DFT results

According to HSE06, a near-interface V_N in a pseudomorphic Al$_{0.5}$Ga$_{0.5}$N/GaN(0001) heterostructure (4.2 Å into the GaN from interface 1, the Ga face, (0001), of GaN against Al0.5Ga0.5N, at a site bonded to 4 Ga) (remark: one site in one model; this method missed its lab check) has an effective correlation energy U_eff at charge state +2 of -0.09 eV, an effective correlation energy U_eff at charge state +1 of 2.68 eV and an effective correlation energy U_eff at charge state 0 of 0.06 eV.

According to HSE06, F migration by the vacancy mechanism in cubic Sc2O3 (space group Ia-3) (path: the lowest for long-range travel, on O's site, paired with a vacancy of O, charge +3) (remark: the pair may not be bound; a rival form or path lies close; not checked against measurements) has a ΔP$_{min}$, lowest principal value of the transition-state elastic dipole tensor less the orientational average of the ground-state one (P > 0 for expansion) of 0.4 eV, a second-largest eigenvalue of the migration dipole tensor P$_{sad}$ − ⟨P$_{gs}$⟩, ground state averaged over its orientations, positive sign for dilation of 4.4 eV and a largest principal value of the saddle-point elastic dipole tensor relative to the orientationally averaged ground-state dipole tensor (positive for lattice expansion) of 7.7 eV.